{"compound": "ordered Hf0.75Ti0.25O2", "space_group": "I-42m", "system": "(0 0 1)-oriented surface", "method": "r²SCAN", "remark": "about 0.6 eV less on a face of like energy", "CBM depth below vacuum (semi-local functional) [eV]": 4.11, "semilocal ionization energy [eV]": 8.06}
{"compound": "manganese(II) tungstate", "space_group": "P2/c", "system": "(0 1 0)-oriented surface", "method": "r²SCAN+U+rVV10", "CBM depth below vacuum (semi-local functional) [eV]": 3.41, "semilocal ionization energy [eV]": 5.91}